Computed values

Calculations on the (001) Ti₂MoGe₂Si₄ surface (space group C222) (13.1 Å thick layer) with PBEsol yield a work function φ of 3.80 eV.